DFT results

polar orthorhombic (Pca21) Hf0.5Zr0.5O2 with Dy on 12.5% of the cation sites and compensating vacancies on 3.12% of the O sites, stress-free, one quasi-random Hf14Zr14Dy4O62 cell by HSE06 on r2SCAN+rVV10 geometries (remark: not checked against measurements; 4f levels left out) => calculated band gap (counting any defect levels) 5.30 eV
W(110) slab with a single Ga-for-W substitution at 2.2 Å depth by BEEF-vdW on rescaled rev-vdW-DF2 geometries (remark: the same calculation in rev-vdW-DF2 missed its lab check on pure metals) => Ga-on-W defect formation energy E<sub>f</sub> (chemical potentials: gas-phase GaH<sub>3</sub> − 3/2 H<sub>2</sub> for Ga, elemental solid for W) -0.40 eV, segregation energy relative to the equivalent site 4.4 Å below the surface (negative if this site is favored) 0.14 eV
amorphous multicomponent oxide with In, Ga and Zn cations in a mole ratio of 2:1:1, Ga atom (bonded to 4 O; 3.48 Å from the defect) (the lower in coupling of 2 such) at interstitial H (charge +1; as a hydroxyl; nearest metals Zn at 2.3 Å, Zn at 2.3 Å, In at 2.6 Å, Ga at 2.8 Å and In at 3.0 Å) by LAK on r2SCAN geometries (remark: such values missed their lab check; a learned potential made the glass; the sign means little, as η is near 1) => nuclear quadrupole coupling constant C_Q of ⁷¹Ga -17.7 MHz
amorphous In-Ga-Zn oxide (In:Ga:Zn = 4:1:1), In atom (bonded to 6 O; to 5 O without the defect; 3.91 Å from the defect) at interstitial H (charge -1; as H on metal; nearest metals In at 1.8 Å, In at 2.0 Å, In at 2.4 Å, In at 3.2 Å and In at 3.6 Å) by HSE06 on r2SCAN geometries (remark: such values missed their lab check, which had only other elements; a learned potential made the glass; the structure isn't a minimum in HSE06; usually not the lowest form at this charge; includes a lasting rearrangement of the glass) => ¹¹⁵In quadrupole coupling C_Q (eQV_zz/h) -219 MHz
the reaction cyclo[CH(SiCl)CHCHCHCH]* → (Cp)* + SiCl* on Si-terminated CoSi2(111) by r2SCAN+rVV10//rev-vdW-DF2 (remark: not checked against measurements) => ΔE<sub>r</sub> (each adsorbed species calculated separately) -0.32 eV
amorphous In-Ga-Zn oxide (In:Ga:Zn = 1:3:6), Ga atom (neighbours O at 1.82, 1.83, 1.87 and 1.87 Å; nearest metal Ga at 2.95 Å; 2.91 Å from the defect) at interstitial H (charge 0; as H on metal; nearest metals Zn at 1.8 Å, Zn at 1.8 Å, Ga at 2.9 Å, Ga at 2.9 Å and Zn at 3.2 Å) by DFT-r2SCAN (remark: a learned potential made the glass; the structure isn't a minimum in HSE06; this form is never the stable one in HSE06) => l = 0 component of the spin population in the atom's PAW augmentation sphere -0.001 electrons, on-site p spin magnetisation within the PAW radius -0.002 electrons, d component of the site-projected spin magnetisation (PAW sphere) 0.000 electrons
gas-phase reaction Ti(nBu)Cl3 → TiCl3 + nBu by a collision-limit estimate on PBE0-D3(BJ) (remark: not checked against measurements) => log10 of an upper bound on the high-pressure rate constant in s⁻¹ at 200 °C -2.6, log10 of an upper bound on the high-pressure rate constant in s⁻¹ at 300 °C 1.3, log10 of an upper bound on the high-pressure rate constant in s⁻¹ at 400 °C 4.0
amorphous Ga<sub>2</sub>O<sub>3</sub> (a-Ga<sub>2</sub>O<sub>3</sub>), O atom (neighbours Ga at 1.85 Å (which has 4 O), Ga at 1.97 Å (5 O), Ga at 2.13 Å (6 O)), pristine structure from quench run 3, 1 eV line broadening, absolute energy scale set by the measured peak of ZnO by LAK with a full core hole on r2SCAN geometries (remark: not checked against measurements; a learned potential made the glass) => maximum cross-section σ<sub>max</sub> of the 1st of 2 O K-edge absorption peaks 1.51 Mb, O K-edge XANES peak height (absolute cross section, 2nd of 2 peaks) 0.79 Mb
bare Pt(111), one impact of a neutral 6.8 eV Xe atom, incident at 30° from the normal, on a line that passes 1.11 Å from Pt at the top and 1.77 Å from Pt at the top, slab at 0 K by r2SCAN molecular dynamics (remark: not checked against measurements; one trajectory, not a mean) => exit energy of the reflected Xe 1.89 eV, retained energy fraction of reflected Xe 27.8 %, off-normal exit angle of the reflected Xe projectile 34 °, change in flight direction of the Xe projectile on reflection 117 °
WSi<sub>2</sub> (C11b) (211) twin boundary with Sb on Si sites, solute coverage of one atom per 0.85 nm² by DFT-r2SCAN (remark: not checked against measurements) => E<sub>seg</sub>,min (from a substitutional site in bulk WSi<sub>2</sub>, negative if bound) -1.24 eV
rearranged F-bearing amorphous Al<sub>2</sub>O<sub>3</sub> surface at an adsorbed HF coverage of 7.2 nm⁻², removal of one surface atom as H2O(g), 1.11 nm² surface cell by r2SCAN+rVV10 (remark: not checked against measurements; a rebuilt layer, which a real surface needn't reach; an upper bound; one patch of a glass that a learned potential made) => removal energy at the easiest site found, with any ligands taken from the surface 1.19 eV
isolated system of one neutral ruthenium atom and one neutral cadmium atom, lowest electronic state found, relative to the separated-atom limit by scalar-relativistic Hartree-Fock (remark: not checked against measurements) => energy relative to the separated atoms at R = 1.4 Å 46.74 eV, energy relative to the separated atoms at R = 1.5 Å 32.47 eV, energy relative to the separated atoms at R = 1.6 Å 22.50 eV, energy relative to the separated atoms at R = 1.8 Å 10.65 eV, energy relative to the separated atoms at R = 2 Å 4.841 eV, energy relative to the separated atoms at R = 2.2 Å 2.156 eV